[HSE06 ΔSCF on r2SCAN+rVV10 geometries] silicon (100) surface in the 2×1 reconstruction with one fluorine atom bonded to each dimer atom, C atom (bonded to 3 H and N; one of 8 alike) of intact adsorbed Ti(NMe2)4, θ = 0.85 nm⁻² (remark: its lab check passed, but had no case like this; partly dissociated, with a bond stretched by over 18%; at best metastable, as a reacted form is lower): EB(C 1s) (adsorbate-free surface E_vac = 0, calibrated to one experimental line) = 291.79 eV
[r²SCAN] A-La2O3, K dopant on a La site: d_min(K–O), q = 0 = 2.41 angstrom, K off-site displacement, q = 0 = 0.25 angstrom, d_min(K–O), q = -2 = 2.54 angstrom, K off-site displacement, q = -2 = 0.07 angstrom
[RPBE + transition-state theory with a kT/h prefactor] SiO2/Si0.5Ge0.5(001) strained to Si, Si dangling bond (backed by two Si and one Ge, a centre of the Pb family) near the interface, 0.9 Å into the Si0.5Ge0.5 from interface 1, total charge 0, reaction: Si-H + H′2 → Si-H′ + HH′ (remark: one path at one site in one model; the same calculation in HSE06 missed its lab check): base-10 logarithm of the zero-point-corrected forward rate in s⁻¹ at 125 °C = -16.9, base-10 logarithm of the zero-point-corrected forward rate in s⁻¹ at 400 °C = -4.5
[HSE06 on r2SCAN geometries] amorphous Ga2O3, Ga atom (bonded to 5 O; 3.75 Å from the defect) at an O vacancy (charge +2; the missing O was bonded to 3 Ga; nearest metals Ga at 2.0 Å, Ga at 2.2 Å, Ga at 2.6 Å, Ga at 3.1 Å and Ga at 3.4 Å) (remark: such values missed their lab check; a learned potential made the glass): ⁷¹Ga quadrupolar coupling constant C_Q = -20.6 MHz
[HSE06 ΔSCF on r2SCAN+rVV10 geometries] 4H-SiC slab with a bare (11-20) face, Cl atom (bonded to Si of the surface) of reacted HCl (split into Cl (on Si) and H (on C)), θ = 0.93 nm⁻² (remark: not checked against measurements; other products may be lower): Cl 2p3/2 binding energy shift relative to Cl bonded to H in gas-phase HCl = -3.38 eV
[RPBE//rev-vdW-DF2] SiF3N(CH3)2(ads) → N(CH3)2(ads) + SiF3(ads) on Mo5Si3(110) with Si termination (remark: DFT didn't follow the whole path; the reactant is unbound in this method, so this means little): activation energy (Ea) relative to the adsorbed reactant state = 0.63 eV
[optB88-vdW//rev-vdW-DF2] loss of one H atom from adsorbed HCOOH to the Ru(10-15) surface, leaving COOH* and H*, at a C2H5 precoverage of 5.9 per nm², periodic surface cell of 1.35 square nanometres (remark: the same calculation in rev-vdW-DF2 missed its lab check on clean surfaces' barriers; the layer rearranges into a lower form than its reference; the layer rearranges into a higher form than its reference, and a lower one may exist; the layer has a lower arrangement that the search missed; the search may have missed a lower arrangement of the layer): activation energy of the reverse reaction from the separately adsorbed products = 1.46 eV
[PBEsol on r2SCAN+rVV10 geometries] Ca-site-substituted CaTiO3 in the perovskite structure (6 Pb per 8 f.u.), a single unstressed quasirandom supercell of Pmm2 symmetry, pseudocubic cell edges a ≤ b ≤ c (remark: this method missed its lab check; functionals give different forms of the perovskite cell): clamped-ion permittivity ε∞,a = 6.64, clamped-ion permittivity along the b axis = 6.70, electronic (ion-clamped) permittivity along c = 6.09
[harmonic transition-state theory on rev-vdW-DF2] reaction Pt(CO)* → Pt* + CO* on Si-terminated PtSi(011) (axes b < a < c) precovered with 12.7 Pt per nm², periodic surface cell of 1.58 square nanometres (remark: this method missed its lab check on clean surfaces' barriers; the surface itself rearranges; the layer rearranges into a lower form than its reference; the layer has a lower arrangement that the search missed; the barrier may be too high, as the path starts above the reactants' lowest state; counts from the reactant's rearranged layer; the top may be too high, as its layer is in a higher form than the reactant's; the layer is metastable): log10 of the forward rate constant in s⁻¹ at 200 °C = 3.8, log10 of the forward rate constant in s⁻¹ at 300 °C = 5.3, log10 of the forward rate constant in s⁻¹ at 400 °C = 6.4
[r2SCAN+rVV10] adsorbed Pd monomer at a type-B step (triangular microfacet) on Ti(0001) (remark: this method missed its lab check on metal adatoms): adatom adsorption energy at the lower step edge, referenced to the isolated atom (negative if bound) = -5.541 eV
[CCSD(T) with measured sublimation enthalpies and rev-vdW-DF2's formation energy of the solid] the reaction NiCp(NO)(g) + Si2H6(g) → NiSi2(s) + 2 C2H2(g) + CO(g) + 2 H2(g) + NH3(g): enthalpy change of the reaction at 298 K = -0.18 eV
[r²SCAN] tetragonal rutile SnO2, N dopant on an O site, net spin moment: 1 μB for charge +4, 2 μB for charge +3, metastable defect configuration for charge +3 (remark: it has rearranged away from the named sites; the same atoms are lower as another defect; one charge is never the lowest (negative U); this method missed its lab check): trap level Et − Ev (+3/+4) = 1.27 eV, trap depth Ec − Et (+3/+4) = 0.51 eV
[binary-encounter-Bethe (BEB) theory on G0W0 levels//ωB97X-D3(BJ)] gaseous TaClBr2, name: dibromochlorotantalum (remark: not checked against measurements; a ground state's spin is unsure): electron collisional ionisation rate coefficient in a Maxwellian plasma with kT_e = 2 eV = 7.8e-16 m³/s, electron collisional ionisation rate coefficient in a Maxwellian plasma with kT_e = 3 eV = 5.4e-15 m³/s, electron collisional ionisation rate coefficient in a Maxwellian plasma with kT_e = 5 eV = 3.1e-14 m³/s, electron collisional ionisation rate coefficient in a Maxwellian plasma with kT_e = 10 eV = 1.4e-13 m³/s
[LAK with a full core hole on r2SCAN geometries] amorphous In-Ga-Zn oxide (In:Ga:Zn = 3:2:1), O atom (neighbours Ga at 1.80 Å (which has 4 O), Ga at 1.89 Å (3 O), Zn at 1.94 Å (4 O); 3.0 Å from the defect) at an O vacancy (charge 0; the missing O was bonded to 1 In, 1 Ga and 1 Zn; nearest metals Zn at 1.5 Å, Ga at 1.7 Å, In at 2.5 Å, In at 3.1 Å and Ga at 3.4 Å), 1 eV broadening, energy scale calibrated to ZnO's measured peak (remark: such values missed their lab check; a learned potential made the glass): rising-edge energy at 0.25 Mb in the O K-edge absorption spectrum = 532.15 eV, centroid energy of the O K-edge absorption spectrum between 528 and 548 eV = 538.91 eV, location of the 1st of 2 maxima in the O K-edge absorption cross-section = 536.2 eV, energy position of oxygen K-edge XANES peak 2 of 2 = 537.9 eV
[HSE06 ΔSCF] orthorhombic Hf0.5Zr0.5O2(100) film on an amorphous Al2O3 substrate, Al atom (bonded to 5 O at 1.79 to 1.90 Å; 2.3 Å from the defect's centre; 0.8 Å into the amorphous Al2O3 from the interface) at an O vacancy (charge -1; spin moment 1 μB; at the interface) in a stack (remark: atoms' shifts narrowly missed their lab check; one small model of the interface; the alloy is an ordered stand-in; the mean of any spin-split line; the frozen core made Al's shifts 12% off in test molecules): Al 2p BE shift vs. the same atom without the defect = -0.28 eV
[r2SCAN+rVV10] freestanding nanosheet of polar Pmn2_1-phase HfO2 with (010) faces and 6 cation layers, Miller indices referred to a 3.4 × 5.1 × 3.8 Å cell, 2 H2O adsorbed per 26 Å² surface cell on each side (remark: not checked against measurements): percent change in the distance between cation planes 1 and 2 with respect to the bulk (counting inward from each surface and averaging the two) = 1.4 %, percent change in the distance between cation planes 2 and 3 with respect to the bulk (counting inward from each surface and averaging the two) = 0.0 %, percent change in the distance between cation planes 3 and 4 with respect to the bulk (counting inward from each surface and averaging the two) = 0.1 %
[LAK on r2SCAN geometries] amorphous indium gallium zinc oxide with an atomic ratio of In:Ga:Zn = 2:1:1, O atom (bonded to 2 In and 1 Zn; to 3 In and 1 Zn without the defect; 2.56 Å from the defect) at interstitial H (charge +1; as a hydroxyl; nearest metals Zn at 2.6 Å, In at 2.7 Å, In at 3.0 Å, In at 3.0 Å and In at 3.0 Å) (remark: such values missed their lab check; a learned potential made the glass; includes a lasting rearrangement of the glass): ¹⁷O NMR quadrupolar coupling parameter C_Q = -3.50 MHz
[r2SCAN on a learned potential's geometries] an extra B atom in amorphous Ta4N5, mean over cells (remark: the chain of hops may not join up in DFT; a learned potential made the glass): ⟨l⟩ along the easiest endless path = 1.2 angstrom
[PW6B95-D3(BJ)//ωB97X-D3(BJ)] the gas-phase addition WO2Cl2 + HBr → WO(OH)BrCl2 (remark: not checked against measurements): 298 K reaction enthalpy = -39.3 kJ mol⁻¹
[r²SCAN] diffusion of chlorine along the Σ3 (111)[1-10] symmetrical tilt grain boundary in face-centered cubic rhodium (remark: this method missed its lab check): ΔE_seg (reference: most stable solute site in bulk Rh, negative = segregation favored) = -0.10 eV
[LAK on r2SCAN geometries] non-crystalline Ga-Zn oxide of metal composition Ga:Zn = 1:2, O atom (bonded to 1 Ga and 3 Zn; 3.16 Å from the defect) at an O vacancy (charge +2; the missing O was bonded to 1 Ga and 2 Zn; nearest metals Zn at 2.3 Å, Zn at 2.6 Å, Ga at 2.9 Å, Zn at 3.1 Å and Zn at 3.1 Å) (remark: such values missed their lab check; a learned potential made the glass): ¹⁷O NMR quadrupolar coupling parameter C_Q = -3.18 MHz
[r2SCAN+rVV10 with HSE06 band edges] monoclinic BiSbTe3 (space group P2/m, No. 10), Br dopant on a Te site, ordered alloy, 1e site, 2 Sb + 4 Bi neighbours at a mean 3.23 Å, most favourable growth conditions, Δμ_Br = -1.08 eV and Δμ_Te = -0.22 eV relative to the elements (remark: an unsure finite-size correction; not checked against measurements): formation energy at the VBM for charge state +1 = 0.01 eV, formation energy (EF = Eg/2) = 0.31 eV
[rev-vdW-DF2] bare GaN(10-10), ordered monolayer of the carboxylic acid C19H38O2 (R-COOH → RCOO* + H*, R = octadecyl, H* on a surface anion), 3.04 molecules per nm², 1 per cell (remark: not checked against measurements): energy of reaction per attached molecule starting from the unfunctionalised substrate and the gas (negative if downhill) = -4.80 eV, reaction energy per unit area relative to the uncoated surface and gas-phase molecules (negative = favorable) = -14.6 eV/nm²
[r2SCAN ΔSCF] amorphous Ga-Zn oxide (Ga:Zn = 2:1), O atom (neighbours Ga at 1.89 Å (which has 5 O), Zn at 1.91 Å (4 O), Ga at 1.92 Å (5 O); 3.2 Å from the defect) at interstitial H (charge -1; as H on metal; nearest metals Ga at 1.6 Å, Zn at 1.8 Å, Ga at 3.0 Å, Ga at 3.1 Å and Ga at 3.2 Å) (remark: not checked against measurements; a learned potential made the glass; usually not the lowest form at this charge; includes a lasting rearrangement of the glass; without the cell's charged background, about 0.2 eV higher per unit of positive charge): O 1s chemical shift in binding energy, referenced to the average of all O sites in the defect-free film = -0.64 eV
[RPBE on r2SCAN geometries] In_Zr in a-Cu50Zr50, mean of the per-site values (remark: not checked against measurements; a learned potential made the glass; only 1 site gave a value; sites were chosen for an easy hop of the host's atom): dopant–vacancy pair binding energy, adjacent Zr vacancy, positive if attractive = 0.04 eV, migration barrier into a neighboring Zr vacancy = 0.41 eV
[ωB97X-D3(BJ)] transition state for conversion of RuF5 and CH3OH into Ru(CH3O)F4 and HF by homogeneous vapor-phase protonolysis, multiplicity 4: imaginary frequency magnitude = 471 1/cm, total Hirshfeld charge of the reactant 1 fragment = -0.10 e, summed atomic spin populations Σρ_spin of the reactant 1 fragment = 2.88
[RPBE//r2SCAN+rVV10] ScF3(100) surface at a six-coordinate site, ligand transfer F* + BCl3 → Cl* + BFCl2, which hands Cl to a top Sc atom (originally bonded to 6 F), in-plane supercell area: 1.62 nm2 (remark: not checked against measurements): initial-state adsorption energy E_ads (negative values indicate binding) = 0.03 eV, overall reaction energy, separated reactants to separated products = -0.22 eV, energy change from the separated reactants to the products as adsorbed, desorption not included = -0.50 eV, desorption energy of the product molecule = 0.28 eV
[rev-vdW-DF2 on r2SCAN+rVV10 geometries] single Re atom on free-standing ML 1H-MoTe2 with one empty Te column (remark: the same calculation in r2SCAN+rVV10 missed its lab check): −ΔE_ads at the most stable site, relative to the free atom = 5.87 eV, energy at the most stable site relative to an adatom on the pristine sheet = -4.34 eV
[r2SCAN+rVV10] hydroxylated α-Al2O3(0001), with 5.1 terminal OH and 5.1 bridging OH per nm², reaction O-H* + GaMe3 → O-GaMe2* + CH4 (first ligand exchange), 1.37 nm² cell (remark: this method missed its lab check on barriers): intrinsic activation energy (adsorbed state to transition state) = 0.74 eV, TS energy relative to isolated reactants = -0.25 eV, backward activation energy from the adsorbed product complex = 1.69 eV
[r²SCAN] amorphous indium gallium zinc oxide with an atomic ratio of In:Ga:Zn = 1:3:6, Ga atom (bonded to 4 O; 2.86 Å from the defect) at interstitial H (charge -1; as H on metal; nearest metals Zn at 1.7 Å, Zn at 1.7 Å, Ga at 2.9 Å, Zn at 3.1 Å and Ga at 3.4 Å) (remark: such values missed their lab check; a learned potential made the glass; usually not the lowest form at this charge): ⁷¹Ga quadrupolar coupling constant C_Q = -26.5 MHz, electric-field-gradient (EFG) asymmetry η = 0.43
[transition-state theory with Eckart tunneling on ωB97M-V//ωB97X-D3(BJ)] gas-phase proton-transfer reaction In(CH3)I2 + HI → InI3 + CH4 (remark: this method missed its lab check on rates): log10 of the ratio of reaction rate to collision rate at 100 °C in the high-pressure limit = -11.8, log10 of the ratio of reaction rate to collision rate at 200 °C in the high-pressure limit = -10.3, log10 of the ratio of reaction rate to collision rate at 300 °C in the high-pressure limit = -9.3, log10 of the ratio of reaction rate to collision rate at 400 °C in the high-pressure limit = -8.5
[DD-RSH-CAM] cubic gallium aluminum phosphide (Ga3AlP4) (space group P-43m, No. 215), Ta dopant on an Al site, ordered alloy (remark: spin-orbit coupling matters here, and is left out; less sure for a partly filled d or f shell; a charge may not be stable): trap level Et − Ev (−1/0) = 2.35 eV, trap depth Ec − Et (−1/0) = 0.02 eV